Zn5Cd3Te8 (space group P1) by DFT-PBEsol → mixing energy relative to ZnTe and CdTe in the I4/m structure 8.960 meV per atom, orientationally averaged effective hole mass (harmonic average) 0.282 m_0